Al2 Cu2 In1 Sc2 Sn1 [Cmmm, #65] / PBEsol / min. optical phonon freq. at Γ (imag. as negative): 66.10 cm⁻¹